We ran r2SCAN+SOC on a palladium substitutional (PdW) in tungsten (W) (substituted fraction x = 1/32) (remark: doubtful) and found that its substitutional energy is 1.45 eV.
When a (010)-oriented BaAgSbSe$_{3}$ surface [P2$_{1}$/m, No. 11] (6.3 Å thick) is calculated with PBEsol, the mean NN distance is 2.686 Å, the separation of the film's two opposite outermost atomic planes is 5.009 Å and the closest atom–atom distance is 2.504 Å.
We ran r2SCAN on the (11$\bar{2}$0) facet of tristrontium dibismuthide (Sr$_{3}$Bi$_{2}$) [P$\bar{3}$m1, No. 164] (11.2 Å thick) and found that its IP is 3.38 eV.
We ran optB88-vdW on a neutral phosphorus self-interstitial (P$_\text{i}$) in B$_{4}$PAs$_{2}$Sb [Pmm2, No. 25] (64-atom supercell) (remark: doubtful: the moment doesn't fit the electron count, so bands are partly filled on this k-mesh) and found that its net spin magnetic moment per cell is 0.840 μ_B and its maximum atom-resolved spin moment is 0.089 μ_B.
When Y$_{2}$ScGe$_{2}$ [P4/mbm, No. 127] is calculated with SevenNet-0 (machine-learned potential), the G$_{Hill}$ is 24.06 GPa, the Young's modulus (Voigt–Reuss–Hill average) is 65.03 GPa, the elastic constant C$_{11}$ is 105.9 GPa, the elastic constant C$_{12}$ is 55.53 GPa, the elastic constant C$_{13}$ is 59.64 GPa and the elastic constant C$_{33}$ is 94.69 GPa.
When a (100)-oriented Sr$_{5}$N$_{2}$S$_{2}$ surface [C2/m, No. 12] (11.3 Å thick) is calculated with optB88-vdW, the IP is 3.36 eV.
We ran rVV10 on a two-dimensional (2D) nanosheet of Sb$_{4}$S$_{2}$SeTe$_{3}$ [Cm, No. 8] (number of layers: 2) and found that its mean NN distance is 2.844 Å, its z$_{max}$ − z$_{min}$ of the atomic positions is 17.15 Å and its average interlayer spacing is 9.874 Å.
We ran DD-RSH-CAM+SOC on Mo3S3SeTe2 [Cm] and found that its calculated widest band gap in the vicinity of the Fermi level is 1.108 eV and its calculated E$_{gap}$ (HOMO-LUMO) is 1.108 eV.
We ran HSE06 on a substitutional silicon impurity at the germanium site (SiGe) in PdGeS$_{3}$ [C2/m, No. 12] (substituted fraction x = 1/6) (remark: doubtful: it includes the strain energy of another functional's geometry) and found that its substitutional energy is -0.98 eV.
We ran HSE06 on ordered Mg$_{0.2}$Zn$_{0.8}$Rh [P4/mmm, No. 123] (remark: doubtful: it includes the strain energy of another functional's geometry) and found that its ΔE$_{f}$ is -0.55 eV atom⁻¹.
When Mn$_{3}$Rh$_{2}$Se$_{8}$ [C2/m, No. 12] is calculated with MACE-MPA-0 (machine-learned potential) (remark: not the ground state), the ΔE$_{f}$ is -0.43 eV atom⁻¹.
When the (001) surface of CrPd4 [I4/m] (5.8 Å film) is calculated with r2SCAN (remark: not the ground state), the near-Fermi-level density of states (DOS, window half-width ≈ 0.2 eV) is 1.160 states/eV per atom, the spin polarization ratio near the Fermi energy is 64.58 % and the maximum atom-resolved spin moment is 3.725 μ_B.